DFT results

At the HSE06 level, tetragonal ordered Cs0.5Rb1.5PdH4 in P-4, #81 shows a calculated bandgap of 4.29 eV.